Computed values

crystal, space group, case, theory, remark, result
Re3WS6Se2, P3m1, -, PBE+D3(BJ), "doubtful: the average over energy may be far from the value at the Fermi level itself, and can even change the other way", "near-Fermi-level density of states (DOS, window half-width ≈ 0.4 eV) 0.634 states/eV per atom"
C2 Si1 V1, R3m, "Sc dopant on a vanadium site, 1 in 7", GGA-PBEsol, -, "near-Fermi-level density of states (DOS, window half-width ≈ 0.4 eV) 0.409 states/eV per atom"
L10 PdPt, -, "neutral Pd vacancy, 32-atom cell", optB86b-vdW, -, "near-Fermi-level density of states (DOS, window half-width ≈ 0.4 eV) 1.488 states/eV per atom"
TaWMoN3, P3m1, "Cl substituting for N (next to 3 Mo and 3 W), 1 in 12", GGA-PBEsol, -, "near-Fermi-level density of states (DOS, window half-width ≈ 0.4 eV) 0.345 states/eV per atom"
C2 Ge2 Si3 Sn1, Pmm2, under +3% of biaxial strain in the (001) plane (on the ordered crystal's own axes), LDA, -, "near-Fermi-level density of states (DOS, window half-width ≈ 0.4 eV) 0.243 states/eV per atom"
Al1 Co1 Ni1, P3m1, -, GGA-PBEsol, -, "near-Fermi-level density of states (DOS, window half-width ≈ 0.4 eV) 1.022 states/eV per atom; spin polarisation in the vicinity of the Fermi level -31.28 %; maximum site-projected spin moment 1.063 Bohr magnetons"
TiTa2Al9, C2/m, -, GGA-PBE, -, "near-Fermi-level density of states (DOS, window half-width ≈ 0.4 eV) 0.267 states/eV per atom"
C1 Mo1 N1 Ta1, P-6m2, -, LDA, -, "near-Fermi-level density of states (DOS, window half-width ≈ 0.4 eV) 0.442 states/eV per atom"